First-principles data

Compound	Symmetry	System	Method	Remark	Result
Ir(111) with adsorbed AlH2F	-	-	detailed balance with unit sticking on RPBE//rev-vdW-DF2	the same calculation in rev-vdW-DF2 missed its lab check on binding energies; a bond is so stretched that an adsorbate may be little more than its pieces	lg(k_des/s⁻¹) at T = 200 °C -18.9; lg(k_des/s⁻¹) at T = 300 °C -12.7; lg(k_des/s⁻¹) at T = 400 °C -8.4
conversion of hexafluoroacetylacetonate and HCOOH to hexafluoroacetylacetone (enol) and HCOO on ruthenium (0001) (all species adsorbed)	-	Hhfac: hexafluoroacetylacetone (enol), hfac: hexafluoroacetylacetonate	harmonic transition-state theory on RPBE//rev-vdW-DF2	a lower minimum lies just before the saddle	log10 of the forward rate constant in s⁻¹ at 200 °C, per site at unit coverages 10.2; log10 of the forward rate constant in s⁻¹ at 300 °C, per site at unit coverages 10.6; log10 of the forward rate constant in s⁻¹ at 400 °C, per site at unit coverages 10.8
gas-phase dissociative electron attachment e⁻ + MgHEt → MgEt⁻ + H	-	-	r2SCAN-D4//ωB97X-D3(BJ)	not checked against measurements	minimum energy thermochemically required for the reaction at 0 K 2.04 eV
amorphous phase of In-Ga-Zn-O with 4:2:3 cation stoichiometry	-	In atom (bonded to 5 O; 3.73 Å from the defect) at interstitial H (charge -1; as a hydroxyl; nearest metals Ga at 2.2 Å, Zn at 2.2 Å, Ga at 2.5 Å, Zn at 2.6 Å and In at 3.1 Å)	LAK on r2SCAN geometries	such values missed their lab check, which had only other elements; a learned potential made the glass; metals trap two of the electrons, and in HSE06 such forms are almost never as stable as charge +1; includes a lasting rearrangement of the glass	C_Q (e²qQ/h) of ¹¹⁵In 329 MHz
Ti	P63/mmc	B interstitial migration	PBEsol on rescaled r2SCAN geometries	the same calculation in r2SCAN missed its lab check on diffusivities	Em in the (001) plane (w/o ZPE) 1.06 eV; energy barrier to diffusion parallel to the (001) plane with zero-point vibrational energy from r2SCAN 1.03 eV
diffusion of the Si self-interstitial along the Σ11 (113)[1-10] symmetric tilt grain boundary in fluorite CoSi2	-	-	DFT-r2SCAN	not checked against measurements; may depend on the cell's width	ΔEm ([1-10]) 1.36 eV; ΔEm ([33-2]) 1.36 eV
appearance of Ni⁺ from gas-phase NiS under electron impact (co-products: S + 2 e⁻)	-	-	B2GP-PLYP-D3(BJ)//ωB97X-D3(BJ)	not checked against measurements	minimum energy thermochemically required for the reaction at 0 K 10.77 eV
O vacancy holding two H in amorphous In-Ga oxide (In:Ga = 1:5)	-	site-averaged value	DD-PBE0	a learned potential made the glass; not checked against measurements	min. hopping barrier (single hop), H moving among metals, charge state 0 1.01 eV; lowest energy barrier for converting two metal-bonded hydrogen atoms into one metal-bonded hydrogen and a hydroxyl group in a single hop (charge state 0) 1.30 eV; lowest energy barrier for two metal-bonded hydrogen atoms to combine into H2 in a single hop (charge state 0) 1.62 eV
gas-phase ion-pair formation e⁻ + SeH(OEt) → SeH⁻ + OEt⁺ (rearranged) + e⁻	-	-	ωB97M-V//ωB97X-D3(BJ)	not checked against measurements	minimum energy thermochemically required for the reaction at 0 K 6.27 eV
splitting of surface-bound CH3CH(CH2)O into surface-bound CH3CH(CH)O and one hydrogen adatom on the silicon/titanium-terminated (131) face of C54 TiSi2 (a-axis shortest, c-axis longest)	-	-	harmonic transition-state theory on r2SCAN+rVV10//rev-vdW-DF2	the same calculation in rev-vdW-DF2 missed its lab check on barriers	log10 of the rate constant of the forward reaction in s⁻¹ at 200 °C 3.8; log10 of the rate constant of the forward reaction in s⁻¹ at 300 °C 5.4; log10 of the rate constant of the forward reaction in s⁻¹ at 400 °C 6.6; log10 kb (s⁻¹ per site, unit coverages) at 300 °C 8.0
gaseous Cu(acac)(N2)	-	name: (acetylacetonato)(dinitrogen)copper	ωB97M-V//ωB97X-D3(BJ)	not checked against measurements	vertical IE 8.15 eV; adiabatic ionization energy 7.75 eV
the gas-phase dissociation SnCl4(thf)⁺ (in loosely held pieces) → SnCl3(thf) + Cl⁺	-	thf: tetrahydrofuran	ωB97M-V//ωB97X-D3(BJ)	not checked against measurements	ΔE_diss(0 K) 7.00 eV
perovskite cell of 8 BaZrO3 units with 1 of its barium atoms replaced by calcium	-	stress-free, space group Pm, pseudocubic axes a ≤ b ≤ c	DFT (LDA)	not checked against measurements	a 4.121 Å; b 4.127 Å; c-axis length 4.153 Å; formula unit volume Vfu 70.63 Å^3; mean bridging-anion bond angle between neighbouring octahedra 167.3 degrees; largest cell-angle deviation Δθ_max from 90° 0.1 degrees
Al1 Ni1	Pm-3m	vacancy-assisted Mo migration, substitutional on the Al site, paired with V_Al	DFT-r2SCAN	not checked against measurements	vacancy–solute binding energy, positive for attraction 0.32 eV
gas-phase dissociation Hf(NEtMe)4⁻ → Hf(NEtMe)3 + NEtMe⁻	-	-	ωB97M-V//ωB97X-D3(BJ)	not checked against measurements; more diffuse functions might bind the anion more; the ion is at best metastable	ΔE_diss(0 K) 2.88 eV
isolated neutral Se–La diatomic system	-	spin treatment: unrestricted, state: lowest found	scalar-relativistic r2SCAN	-	total spin squared ⟨S²⟩ at an interatomic distance of 1.3 Å 3.76; total spin squared ⟨S²⟩ at an interatomic distance of 1.4 Å 3.76; total spin squared ⟨S²⟩ at an interatomic distance of 1.5 Å 1.22; total spin squared ⟨S²⟩ at an interatomic distance of 1.6 Å 1.01; total spin squared ⟨S²⟩ at an interatomic distance of 1.8 Å 0.75; total spin squared ⟨S²⟩ at an interatomic distance of 2 Å 0.75
AlN(10-10), with one NH2 on each top Al and one H on each top N	-	band of the antisymmetric C-H stretch of CH3 bonded to N (the higher in wavenumber of 2 such; 2 modes per cell) at the reacting site after the step N-H* + Hf(NEtMe)4 → N-Hf(NEtMe)3* + HNEtMe, 0.9 nm² cell	rev-vdW-DF2	not checked against measurements; the product may have lower forms	surface-normal component of the infrared intensity per cell 2.1 km/mol
amorphous Al2O3 with 7.2 OH per 100 Å² of surface	-	reaction O-H* + Mo(MeCp)(CO)2(NO) → O-Mo(CO)2(NO)* + MeCpH (Mo(MeCp)(CO)2(NO) = dicarbonyl(methylcyclopentadienyl)(nitrosyl)molybdenum) at a full inhibitor layer of acetic acid (bound by AcOH + OH* → C2H3O2* + H2O; 5.4 per nm²), less one molecule per cell,, cell footprint 1.11 nm², gas pressure set to 10 Pa	transition-state theory on optB88-vdW//r2SCAN+rVV10	not checked against measurements; a higher saddle may lie on the way; an unconfirmed saddle; one patch of a glass that a learned potential made; the reference layer relaxed to a lower form; the slab has a lower form; with estimated vibrations	lg(k/s⁻¹) for the reaction starting from the adsorbed state, 250 °C -15.0
bimolecular gas-phase addition step H2O + MoO2F2 → MoO(OH)2F2	-	-	PW6B95-D3(BJ)//ωB97X-D3(BJ)	not checked against measurements	molar reaction enthalpy ΔrH at T = 298 K -14.7 kJ mol⁻¹
Ga1 N1	-	As_N-H_i pair, charge -1, atom: N with 4 Ga at 1.91 to 1.99 Å, 2.4 Å from the defect	HSE06 ΔSCF on r2SCAN geometries	such values missed their lab check	N 1s core-level shift (CLS) referenced to the ideal bulk crystal -0.97 eV
beta-Si3N4 (0001) surface, 6.0 NH2/nm² + 6.0 NH/nm²	-	reaction N-Hf(NEtMe)3* + NH3 → N-Hf(NH2)(NEtMe)2* + HNEtMe (co-reactant's ligand exchange; following N-H* + Hf(NEtMe)4 → N-Hf(NEtMe)3* + HNEtMe; the grafted Hf is bonded to one NH and one NH2 of the surface), 1.50 nm² slab cell	RPBE//r2SCAN+rVV10	r2SCAN+rVV10 missed its lab check on barriers	activation barrier relative to the adsorbed state 1.17 eV; ETS relative to separated reactants 0.76 eV; reverse barrier from the adsorbed products 0.25 eV
reaction Hf(HN(CH3)2)(N(CH3)2)N* → Hf(N(CH3)2)N* + HN(CH3)2* on Hf/N-terminated HfN(100)	-	-	harmonic transition-state theory on rev-vdW-DF2	this method missed its lab check on barriers; the program warned about an electronic state	log10 of the rate constant of the forward reaction in s⁻¹ at 200 °C 4.8; log10 of the rate constant of the forward reaction in s⁻¹ at 300 °C 6.0; log10 of the rate constant of the forward reaction in s⁻¹ at 400 °C 6.9; log10 kb (s⁻¹ per site, unit coverages) at 300 °C 8.7
an O vacancy near the interface of amorphous HfO2 on amorphous In2O3	-	0.6 Å into the amorphous In2O3 from interface 1, total charge 0, reaction: the O vacancy + H2 → 2 H on its cations	DFT-r2SCAN	one path at one site in one model; not checked against measurements	Ea,fwd 1.13 eV; reverse activation energy 1.01 eV; EFS − EIS 0.12 eV
4H-SiC	P63mc	Pd_Si, at the h site of Si, total magnetic moment 1 μ_B for q = +1 and 2 μ_B for q = 0	DFT-r2SCAN	such values missed their lab check	emission FWHM at 0 K for electron capture in charge state +1 0.33 eV; PL band width W(0 K) for hole capture by the 0 state 0.32 eV
hydroxylated rutile SnO2(110) with 4.7 terminal and 4.7 bridging OH groups per nm²	-	reaction O-InMe2* + H2O → O-InMe(OH)* + CH4 (co-reactant's ligand exchange; following O-H* + InMe3 → O-InMe2* + CH4; the grafted In is bonded to one O and one OH of the surface), 1.29 nm² slab cell	HSE06-D3(BJ)//r2SCAN+rVV10	not checked against measurements; sensitive to the slab's thickness	adsorption energy prior to reaction, negative for binding -0.73 eV; reaction energy after desorption of the gaseous product, relative to the separated reactants -0.91 eV; reaction energy from separated reactants to adsorbed products, before desorption -1.09 eV; product desorption energy 0.18 eV
amorphous InGaZnO4	-	O atom (bonded to 1 In and 2 Ga; 3.03 Å from the defect) at interstitial H (charge -1; as a hydroxyl; nearest metals Ga at 2.2 Å, Zn at 2.3 Å, Ga at 2.7 Å, Ga at 2.7 Å and In at 3.0 Å)	LAK on r2SCAN geometries	such values missed their lab check; a learned potential made the glass; metals trap two of the electrons, and in HSE06 such forms are almost never as stable as charge +1	¹⁷O C_Q 4.81 MHz
single Mo adatom on the Cu(111) surface whose outermost layer is one-quarter Zr	-	-	r2SCAN+rVV10	the added element's arrangement is assumed	distance to the closest Zr atom at the transition state for the easiest surface hop 2.31 Å; adatom z coordinate at the saddle point of the easiest hop, with the clean surface's topmost atom at z = 0 1.33 Å; Bader charge at the transition state of the lowest-barrier hop -0.34 e; adatom local spin magnetic moment, magnitude, by Hirshfeld analysis at the saddle of the minimum-barrier hop 0.91 Bohr magnetons
gas-phase reaction Al(C2H5)2(hfac) → Al(C2H5)(hfac) + C2H5	-	hfac: hexafluoroacetylacetonate	r2SCAN-D4//PBE0-D3(BJ)	not checked against measurements	enthalpy change for the reaction at 298 K 211.8 kJ mol⁻¹
aqueous species Ga(C2H3O2)2(H2O)4⁺	-	octahedral, singlet, ligand bound by 2 carboxyl O; ligand, in any protonation state: acetate	ωB97M-V/SMD//B3LYP-D4 with no outer waters	-	intrinsic atomic orbital partial charge on gallium 1.34 e; mean intrinsic atomic orbital charge per acetate ligand -0.53 e; mean q_IAO per H₂O ligand 0.18 e; highest IAO charge on any H atom 0.447 e
gaseous CoH(OH)(CO)2(NO)	-	-	PW6B95-D3(BJ)//ωB97X-D3(BJ)	spin-contaminated	singlet–triplet splitting E(T) − E(S) 29.0 kJ mol⁻¹
amorphous Si36O75H6 cell representing SiO2 with one OH per six silicon atoms	-	one H2O molecule, at rest in the lowest-energy site of one cell, centered 2.41 Å from the nearest atom of the pristine glass, shortest contact O–H 1.65 Å	r2SCAN+rVV10	the glass is a bond-switching model	net Bader charge on the molecule 0.02 e; maximum intramolecular bond distance 0.979 Å; Δr_max of the host atoms 1.03 Å; E_strain (glass) 0.13 eV
(Y, Nb)-codoped t-Hf0.5Zr0.5O2 (P42/nmc) with dopants on 12.5% and 12.5% of cation sites, respectively	-	unstressed, disorder represented by a single Hf12Zr12Y4Nb4O64 quasirandom cell	r2SCAN+rVV10	not checked against measurements	⟨ε∞⟩ 4.95